Calculated properties

Q: What does HSE06 on r2SCAN geometries give for an O atom (bonded to 2 In and 1 Zn; 2.71 Å from the defect) at interstitial H (charge -1; as a hydroxyl; nearest metals Zn at 2.5 Å, In at 2.7 Å, Ga at 2.9 Å, In at 3.0 Å and In at 3.0 Å) in amorphous InGaZnO4 quenched at 270 K/ps (remark: such values missed their lab check; a learned potential made the glass; it may ionize in a larger cell; metals trap two of the electrons, and in HSE06 such forms are almost never as stable as charge +1)?
A: The ¹⁷O quadrupolar coupling constant C_Q is 5.46 MHz.